{"compound": "Sr2GaRhO5", "space_group": "Cmc21", "method": "r2SCAN meta-GGA", "bulk elastic modulus [GPa]": 109}
{"compound": "C8H8Br2CoN4", "space_group": "I4122", "method": "r2SCAN+rVV10", "bulk elastic modulus [GPa]": 22}
{"compound": "MoV4Ta", "space_group": "F-43m", "method": "r2SCAN meta-GGA", "bulk elastic modulus [GPa]": 222}
{"compound": "Ba2MgGa2P4", "space_group": "C2/m", "method": "r2SCAN meta-GGA", "bulk elastic modulus [GPa]": 53}
{"compound": "Ga2MgSrSi", "space_group": "Imm2", "method": "r2SCAN meta-GGA", "bulk elastic modulus [GPa]": 55}
{"compound": "Sc6Si2PSe3", "space_group": "C2/m", "method": "r2SCAN meta-GGA", "bulk elastic modulus [GPa]": 85}
{"compound": "Ta2Te", "space_group": "C2/m", "method": "r2SCAN meta-GGA", "bulk elastic modulus [GPa]": 113}
{"compound": "Hf3Ti3In2", "space_group": "Pmmm", "method": "r2SCAN meta-GGA", "bulk elastic modulus [GPa]": 101}
{"compound": "Ca6N2Se3", "space_group": "R-3c", "method": "r2SCAN meta-GGA", "bulk elastic modulus [GPa]": 57}
{"compound": "ordered LaSb0.8P0.2", "space_group": "I4/mmm", "method": "r2SCAN+rVV10", "bulk elastic modulus [GPa]": 60}
{"compound": "SmRh4B4", "space_group": "P42/nmc", "method": "r2SCAN meta-GGA", "bulk elastic modulus [GPa]": 241}
{"compound": "C8H16CoO12", "space_group": "P-1", "method": "r2SCAN+U+rVV10", "bulk elastic modulus [GPa]": 23}
{"compound": "Pt2HfSi", "space_group": "Cmcm", "method": "r2SCAN meta-GGA", "bulk elastic modulus [GPa]": 223}
{"compound": "FrMnBr3", "space_group": "P63/mmc", "method": "r2SCAN+U+rVV10", "bulk elastic modulus [GPa]": 18}
{"compound": "Sc4Ag2AuIn", "space_group": "R-3m", "method": "r2SCAN meta-GGA", "bulk elastic modulus [GPa]": 92}
{"compound": "AlGa2PtLa", "space_group": "Imm2", "method": "r2SCAN meta-GGA", "bulk elastic modulus [GPa]": 98}